{"formula": "Magnéli phase O17V9", "case": "biaxially strained by +1.5% in the (001) plane", "xc": "r²SCAN", "net magnetic moment [μB per atom]": 0.42}
{"formula": "AlMnPd6", "sg": "P4/mmm", "xc": "GGA-PBEsol", "net magnetic moment [μB per atom]": 0.51}
{"formula": "MgNi5", "sg": "P-62m", "xc": "DFT-LDA", "net magnetic moment [μB per atom]": 0.30}
{"formula": "CoFe", "sg": "Pnma", "xc": "HSE", "net magnetic moment [μB per atom]": 2.48, "experiment": "CoFe (ordered CsCl type, Pm-3m): saturation moment per atom = 2.5 μB (298 K, atomically ordered, approximate value)"}